Calculated properties

formula & case & theory & remark & result \\
\hline
(101) surface of α-cristobalite SiO$_{2}$ with 4.9 Q³ silanols per nm² & reaction O-Al(NMe2)2* + NH3 → O-Al(NH2)(NMe2)* + HNMe2 (co-reactant's ligand exchange; following O-H* + Al(NMe2)3 → O-Al(NMe2)2* + HNMe2; the grafted Al is bonded to one O and one OH of the surface), slab area 1.63 nm² per cell & HSE06-D3(BJ)//r²SCAN+rVV10 & - & computed gap of the thin slab with its surface states (before the step) 5.01 eV; highest occupied level of the slab (before the step, relative to vacuum) -6.07 eV; lowest unoccupied level of the slab (before the step, relative to vacuum) -1.06 eV; computed gap of the thin slab with its surface states (after the step, with any gaseous product gone) 4.83 eV; highest occupied level of the slab (after the step, with any gaseous product gone, relative to vacuum) -6.01 eV; lowest unoccupied level of the slab (after the step, with any gaseous product gone, relative to vacuum) -1.18 eV \\
H/Ge(110) at a coverage of one H on every top-layer Ge atom & etch step Br2(g) → Br (on a further Ge and a further Ge) + Br (on a further H), with the surface's Ge-Ge and Ge-H parted, which frees HBr (the first reaction of Br2 near the Ge-Ge back bond of (*Ge)(*GeH)2GeH), supercell cross-section 1.36 nm² & HSE06-D3(BJ)//r²SCAN+rVV10 & its k-points omit Γ, so the gap may be too wide & computed gap of the thin slab with its surface states (before the step) 2.47 eV; highest occupied level of the slab (before the step, relative to vacuum) -5.15 eV; lowest unoccupied level of the slab (before the step, relative to vacuum) -2.68 eV; computed gap of the thin slab with its surface states (at the transition state) 1.72 eV; computed gap of the thin slab with its surface states (with the products adsorbed) 2.15 eV \\